Crystal  Space group  Functional  Result
LaScB12  P4/mmm, #123  r²SCAN  absorption of a small sphere in water (400 to 700 nm) 11 μm²/μm³; absorption of a small sphere in water (700 to 1350 nm) 21 μm²/μm³
HgMn2SnCl8  P2/m, #10  r2SCAN+U+rVV10 shifted to the HSE06 gap  refractive index at 589 nm (at 12° from a) 2.11; refractive index at 589 nm (along b) 2.11; refractive index at 589 nm (at 12° from c) 2.13
Fr4O5Te  I4, #79  r2SCAN+rVV10  electron mass (in the ab plane) 0.35 m_e; electron mass (along c) 0.37 m_e
Ti6WCo5  Immm  r²SCAN  states at Fermi level with spin-orbit coupling 0.49 per eV per atom; cohesive energy with spin-orbit coupling 5.20 eV/atom
Na3Tb2DyS6  C2/m, #12  r2SCAN shifted to the HSE06 gap  refractive index at long wavelengths 2.22; electronic permittivity 4.93; refractive index at 589 nm 2.33; birefringence at long wavelengths 0.116; birefringence at 589 nm 0.144; Abbe number 15
CsCaBiI6  P312, #149  r2SCAN+rVV10  nearest neighbours (Bi–I) 3.09 Å; nearest neighbours (Ca–I) 3.12 Å; nearest neighbours (Cs–I) 3.75 Å
HfZr2C2  C2/c, #15  r²SCAN  electrons per atom (filled shells, Hf 5d) 2.8; electrons per atom (filled shells, Zr 4d) 2.8; band centre from the Fermi level (filled shells, Zr 4d) -2.44 eV; electrons per atom (filled shells, C 2p) 3.3; band centre from the Fermi level (filled shells, C 2p) -3.06 eV
CaHfCu2  P4/mmm, #123  r²SCAN  formation energy -0.07 eV per atom
SrCe2PN5  I4/mcm, #140  r²SCAN  bulk over shear modulus 1.82; longitudinal sound speed 6.50 km/s; transverse sound speed 3.66 km/s; mean sound speed 4.07 km/s; Debye temperature 511 K; minimum lattice thermal conductivity 1.4 W/(m K)
Mg2CuAuAs2  Pm, #6  r²SCAN  electrons per atom (filled shells, Cu 3d) 9.8; band centre from the Fermi level (filled shells, Cu 3d) -4.11 eV; electrons per atom (filled shells, Au 5d) 9.6; band centre from the Fermi level (filled shells, Au 5d) -6.00 eV; electrons per atom (filled shells, As 4s) 1.8; band centre from the Fermi level (filled shells, As 4s) -11.82 eV
Cu3Mg(OH)6Cl2  P-3m1  r2SCAN+rVV10  electron effective mass 4.90 electron masses
BiZn2O2(PO4)  Pnma, #62  r²SCAN  bulk over shear modulus 2.65; longitudinal sound speed 5.17 km/s; transverse sound speed 2.59 km/s; mean sound speed 2.91 km/s; Debye temperature 375 K; minimum lattice thermal conductivity 1.1 W/(m K)
CaBiVO5  P-1, #2  HSE06  theoretical least direct gap 4.07 eV; theoretical band gap with spin-orbit coupling 3.90 eV; theoretical least direct gap with spin-orbit coupling 3.94 eV
CaHg(SO4)2  P-3m1, #164  r²SCAN  formation energy -1.68 eV per atom
V2CSb  R-3m  r²SCAN  nearest neighbours (V–C) 2.06 Å; nearest neighbours (V–Sb) 2.88 Å
CsRbK2Sb2O5  Cm  r²SCAN  electron density of states mass 4.2 m_e; effective density of conduction states at 300 K 2.2e+20 per cm³; distance to the next conduction band 0.07 eV; hole mass 3.9 m_e; hole density of states mass 4.2 m_e; effective density of valence states at 300 K 2.1e+20 per cm³
Y2PtGe3  Fmmm  r²SCAN  electrons per atom (filled shells, Y 4d) 2.0; band centre from the Fermi level (filled shells, Y 4d) -2.75 eV; electrons per atom (filled shells, Pt 5d) 9.0; band centre from the Fermi level (filled shells, Pt 5d) -4.08 eV; electrons per atom (filled shells, Ge 4s) 1.3; band centre from the Fermi level (filled shells, Ge 4s) -9.75 eV
LiUCl6  C2  r2SCAN+rVV10  volume 26.1 Å³ per atom
Mg3CrH7  Cmcm, #63  r²SCAN  nearest neighbours (Cr–H) 1.68 Å; nearest neighbours (Mg–H) 1.92 Å
Rb5Tl3O  Cmcm, #63  r²SCAN  gap slope with pressure 77.3 meV/GPa; theoretical gap slope with log volume -0.79 eV; theoretical least direct gap slope with log volume -1.12 eV; hydrostatic bulk modulus 10.3 GPa
SrAg8In4  I4/mmm, #139  r²SCAN  mean Bader charge (Sr) 1.41 e; mean Bader charge (Ag) -0.26 e; mean Bader charge (In) 0.16 e
C15H19ClO3  P-1, #2  HSE06  theoretical band gap 4.47 eV
C2H8FN4O4P  Cc, #9  r2SCAN+rVV10  distance to the next valence band 0.00 eV
KLiNpCl6  P-31c, #163  r2SCAN+rVV10  electron density of states mass 22 m_e; effective density of conduction states at 300 K 2.6e+21 per cm³; distance to the next conduction band of its spin 0.00 eV; distance to the conduction bottom of the other spin 0.49 eV; hole density of states mass 18 m_e; effective density of valence states at 300 K 1.9e+21 per cm³